DFT results

| Compound | Symmetry | Case | Theory | Remark | Result |
|---|---|---|---|---|---|
| amorphous gallium zinc oxide with an atomic Ga:Zn ratio of 1:5 | - | O atom (bonded to 1 Ga and 2 Zn; 3.38 Å from the defect) at interstitial H (charge -1; as H on metal; nearest metals Zn at 1.6 Å, Zn at 1.7 Å, Zn at 2.5 Å, Zn at 3.0 Å and Ga at 3.0 Å) | HSE06 on r2SCAN geometries | such values missed their lab check; a learned potential made the glass; usually not the lowest form at this charge; includes a lasting rearrangement of the glass | nuclear quadrupole coupling constant C_Q of ¹⁷O 4.33 MHz |
| monoclinic HfO2 | - | Tc-on-Hf substitution, charge 0, spin 3/2, about C1 symmetry, nucleus: O with 1 Tc at 2.02 Å and 2 Hf at 2.10 to 2.16 Å, 2.02 Å from the atom with the most spin | PBEsol on HSE06 geometries | - | ¹⁷O isotropic hyperfine coupling constant 0.92 MHz; uniaxial hyperfine constant b of the oxygen-17 nucleus (A∥ = a + 2b) 2.82 MHz; ¹⁷O quadrupole coupling constant -3.41 MHz; Voronoi spin population of the atom 0.110 electrons |
| interstitial F in amorphous In-Ga-Zn oxide (In:Ga:Zn = 1:1:2) | - | at a site where it rests at charge -1 as a fluoride ion, with F bonded to Ga at 1.91 Å, In at 2.22 Å, Fermi level at the conduction band minimum, against ½F2 | HISS | a learned potential made the glass; not checked against measurements; one site in one model; includes a lasting rearrangement of the glass | E^f (q = -1) -3.79 eV |
| bixbyite In2O3 | Ia-3 | Sn on In's site next to Zn on In's site, charge +1, spin 1/2, on the In site with 6 O at a mean 2.19 Å and the In site with 6 O at a mean 2.19 Å, about C1 symmetry, nucleus: In with 6 O at 2.12 to 2.26 Å, 2.26 Å from the atom with the most spin | r2SCAN on HSE06 geometries | a lower, rearranged state exists | e²Qq/h of ¹¹⁵In 151 MHz; Voronoi spin population of the atom -0.006 electrons |
| W | Im-3m | ordered alloy with Ni substituting for 1 of 16 W atoms, neutral W15Ni supercell, space group Pm-3m, uniaxial tension along [100], transverse stresses relaxed | r2SCAN meta-GGA | - | transverse strain perpendicular to the loading direction and to [010] at 13.5% tensile strain -4.3 %; transverse strain perpendicular to the loading direction and to [010] at 15% tensile strain -4.9 %; transverse strain perpendicular to the loading direction and to [010] at 17.5% tensile strain -5.9 % |
| pre-reactive complex for the protonolysis reaction Ga(C2H5)2Cl + HCl → Ga(C2H5)Cl2 + C2H6 in the gas phase | - | singlet spin state | ωB97X-D3(BJ) | - | entropy relative to the separated reactants at 298 K and 1 bar -128.1 J/(mol K); Hirshfeld group charge Q of the atoms originating from the first reactant -0.13 e |
| amorphous gallium zinc oxide with an atomic Ga:Zn ratio of 1:2 | - | Ga atom (bonded to 4 O at 1.80 to 1.88 Å) (the 3rd highest in coupling of 3 such), sample 4, generated by quenching, no defect introduced | LAK on r2SCAN geometries | such values missed their lab check; a learned potential made the glass | nuclear quadrupole coupling constant C_Q of ⁷¹Ga -11.3 MHz |
| amorphous In-Ga-Zn oxide (In:Ga:Zn = 2:1:3) | - | O atom (bonded to 1 In and 2 Ga; 3.11 Å from the defect) at interstitial H (charge +1; as a hydroxyl; nearest metals Ga at 2.4 Å, Zn at 2.6 Å, Zn at 2.7 Å, In at 2.7 Å and Ga at 3.0 Å) | r2SCAN meta-GGA | not checked against measurements; a learned potential made the glass; without the cell's charged background, about 0.2 eV higher per unit of positive charge; with the core hole its sign may differ | initial-state O 1s core-level binding energy shift relative to the O average in the defect-free film 0.25 eV; ΔEB(O 1s, initial state) with respect to the same site in the defect-free cell 0.15 eV |
| Zr at an W site in a-W4N | - | site average | PBEsol on r2SCAN geometries | not checked against measurements; a learned potential made the glass; only 1 site gave a value; sites were chosen for an easy hop of the host's atom | binding energy to a neighboring W vacancy (positive = attractive) 0.64 eV; energy barrier for hopping into an adjacent W vacancy 0.07 eV; Q − Q_self for the vacancy hop, with W as the self-diffusing atom (barrier difference less binding) -1.93 eV |
| atomic O on the TiN(100) surface | - | the most weakly bound atom of an adsorbed layer of 9.8 O atoms/nm² (7 per cell), with the others left on the surface, most stable site | rev-vdW-DF2 | metastable, as a structure with a displaced host atom lies over 1 eV lower | O z-coordinate relative to the top atoms of the clean slab (positive towards vacuum) 2.05 Å; shortest O–Ti distance 1.62 Å; distance between O and its nearest O neighbour in the adsorbed layer 3.00 Å; QTAIM charge of O -0.68 e |
| α-cristobalite SiO2(101) surface with 2.4 trimethylsiloxy and 2.4 OH groups per nm² | - | band of the antisymmetric C-H stretch of CH3 bonded to Si (10 modes per cell) at the reacting site after the step O-H* + SiMe3(NMe2) → O-SiMe3* + HNMe2, in-plane cell area of 1.6 nm² | r2SCAN+rVV10 | such values missed their lab check in r2SCAN+rVV10; one of several forms of this termination; the product may have lower forms | harmonic wave number of the lowest-energy mode in the band 3083 cm-1; position of the band's highest-lying mode in the harmonic approximation 3139 cm-1; band position in the harmonic approximation with the electric vector perpendicular to the surface 3095 cm-1; harmonic wavenumber for an electric field parallel to the surface 3111 cm-1 |
| amorphous phase of In-Ga-Zn-O with 1:4:1 cation stoichiometry | - | Zn atom (bonded to 4 O; 2.76 Å from the defect) at an O vacancy (charge 0; the missing O was bonded to 3 Ga; nearest metals Ga at 2.2 Å, Ga at 2.3 Å, Ga at 2.3 Å, Zn at 2.8 Å and Ga at 3.1 Å) | r2SCAN meta-GGA | such values missed their lab check; a learned potential made the glass; includes a lasting rearrangement of the glass | ⁶⁷Zn NQCC (C_Q) 21.1 MHz; quadrupolar asymmetry parameter ηQ 0.56 |